DFT results

GaAlN₂ [P3m1, #156], boron replacing gallium (B_Ga), substituted fraction x = 1/9 by GLLB-SC → calculated widest gap near the Fermi level 4.379 eV, calculated gap between filled and empty levels 4.379 eV
Fe₃C (iron carbide), slab model of the (100) surface, t ≈ 8 Å, outermost Fe atoms replaced with Co by DFT-PBE → work function 4.30 eV
rutile (titania), (110) facet, 12.9 Å thick film by rVV10 (remark: doubtful: it includes the strain energy of another functional's geometry) → surface energy 0.71 J/m2; vs measured: TiO2 (rutile, P42/mnm): mean surface energy 2.2 J/m² (anhydrous surface)
ScGaO3 [C2/m], (100) surface, 19.0 Å film by MACE-MPA-0 (machine-learned potential) → surface energy 0.54 J/m2
TiTaAl₆ [Cmmm, #65], neutral vacant aluminum site (Va_Al) (site 3 of 3), 32-atom simulation cell by DFT (LDA) → density of states within about 0.4 eV of the Fermi level 0.428 states/eV per atom
InAlPSb [P3m1, #156] by DFT-PBE → volume 27.8 Å³/atom
MgMnMo₂N₄ [P-3m1, #164] by SevenNet-0 (machine-learned potential) → shear modulus (Hill average) 75.62 GPa, Young's modulus (Hill average) 206.2 GPa, elastic constant C11 428.9 GPa, elastic constant C12 288.6 GPa, elastic constant C13 134.3 GPa, elastic constant C33 352.7 GPa
galena (lead sulphide) [Fm-3m, #225], (001) facet, 8.8 Å thick film by revPBE (remark: doubtful: it includes the strain energy of another functional's geometry) → surface energy 0.14 J/m2
(110)-oriented NaCl-type barium sulphide surface, 8.9 Å thick film by SevenNet-l3i5 (machine-learned potential) → surface energy 0.55 J/m2
PdNiSi2 [Pmm2], (110) surface, 9.1 Å film by DFT-r2SCAN → work function 4.77 eV
HfZrTaN₃ [I4mm, #107] by DFT-PBEsol → density of states within about 0.4 eV of the Fermi level 0.334 states/eV per atom
Tl2Ti2AsPSe10 [Cm], sheet, 2 layers by DFT (LDA) → cleavage energy 0.26 J/m2
RuNiSi₂ [Pmn2₁, #31] by MACE-MPA-0 (machine-learned potential) (remark: without LO-TO splitting) → top optical phonon 424 cm-1
(11-20)-oriented AgInSn surface [P3m1, #156], 5.1 Å thick film by DFT-PBE → surface energy 0.40 J/m2
(11-20)-oriented Hg₄ZnSe₅ surface [R3m, #160], 6.4 Å thick film by r2SCAN+D3(BJ) (remark: doubtful: it includes the strain energy of another functional's geometry) → surface energy 0.34 J/m2
MgPb, slab model of the (100) surface, thickness ≈ 11 Å, indices referred to the ordered cell, Zn substituted for the outermost Mg by DFT-PBEsol → work function 4.08 eV
(11-20)-oriented HfWN₂ surface [P-6m2, #187], 8.8 Å thick film by DFT-PBE → density of states within about 0.2 eV of the Fermi level 0.457 states/eV per atom
(11-20)-oriented Mg₄S₂SeTe surface [P3m1, #156], 8.4 Å thick film by DFT-PBEsol → ionization energy 5.80 eV
BN (boron nitride) [P-6m2, #187], 2D form, number of layers: 3 by r2SCAN+rVV10 → cleavage energy 0.42 J/m2
NbWS₂Se₂ [P3m1, #156], neutral selenium-on-tungsten antisite defect (Se_W), 24-atom simulation cell by r2SCAN+SOC → density of states within about 0.4 eV of the Fermi level 0.478 states/eV per atom
VW2Si6 [Immm] by DFT-PBE → density of states within about 0.2 eV of the Fermi level 0.295 states/eV per atom
Hf₆ZrTiC₂N₆ [Pm, #6], neutral vacant carbon site (Va_C) (site 1 of 2), 32-atom simulation cell by DFT-r2SCAN → density of states within about 0.4 eV of the Fermi level 0.322 states/eV per atom
SnSi5C6 [P3m1] by DFT-PBE → energy of formation 0.00 eV/atom
(11-20)-oriented CuPt-ordered GaAlAs₂ surface [R3m, #160], 8.1 Å thick film by PBE+D3 → ionization energy 5.20 eV